First-principles data

orthorhombic Ga5NP4 in Imm2, #44, (100)-oriented surface, 5.6 Å thick by DFT (r2SCAN) => electron affinity 4.69 eV
orthorhombic ordered Hg0.5Zn0.5Te in Pna21, #33, (100)-oriented surface, 7.7 Å thick by EV93 => electron affinity 3.41 eV
AcPtI, sheet by DFT (r2SCAN) => electron affinity 3.94 eV
Sn2PtS6 in C2/m, sheet, 2 layers by r2SCAN+rVV10 => electron affinity 4.91 eV
monoclinic SrTiO3 in P21/m, #11, (100)-oriented surface, 5.4 Å thick by DFT (PBEsol) => electron affinity 1.49 eV; vs measured: SrTiO3 (Pm-3m): electron affinity = 3.9 eV
monoclinic TlInF3 in C2/m, #12, (010)-oriented surface, 8.7 Å thick by hybrid DFT (HSE06) => electron affinity 2.87 eV
rhombohedral HgZn2S2Se in R3m, #160, (11-20)-oriented surface, 3.9 Å thick by DFT (r2SCAN) => electron affinity 3.62 eV
Ba2CN2I2 in C2/m, (010) surface, 9.5 Å film by HISS => electron affinity 1.46 eV
orthorhombic ordered Hg0.2Zn0.8Te in Imm2, #44, (010)-oriented surface, 10.9 Å thick by DFT (PBEsol) => electron affinity 3.80 eV
SnBr2 in P-3m1, sheet, 2 layers by r2SCAN+rVV10 => electron affinity 4.19 eV
hexagonal KICl2 in P63/mmc, #194, (11-20)-oriented surface, 10.0 Å thick by DFT (LDA) => electron affinity 4.05 eV
cubic HfNiGe in F-43m, #216, (110)-oriented surface, 12.3 Å thick by DFT (PBEsol) => electron affinity 4.08 eV
RbTiSe2 in C2/c, (001) surface, 11.0 Å film by DFT (LDA) => electron affinity 3.84 eV
tetragonal MgAc2O4 in I4/mmm, #139, (100)-oriented surface, 5.9 Å thick by DFT (PBEsol) => electron affinity 2.03 eV
half-Heusler TiRhSb in F-43m, (110) surface, 10.7 Å film by r2SCAN+D3(BJ)-ATM => electron affinity 4.11 eV
LiLa2SbO6 in P21/c, (010) surface, 11.5 Å film by vdW-DF-cx => electron affinity 3.05 eV